Calculated properties

1. Ga₂InAl₂N₅ in R3m, (0001) plane strained biaxially by -1%: LDA atomic volume 9.2 A^3/atom
2. TiHfO4 in Cmmm: LDA atomic volume 11.1 A^3/atom